tetragonal HfIr₂ [I4₁/amd]
functional: r2SCAN meta-GGA
bulk modulus: 263 GPa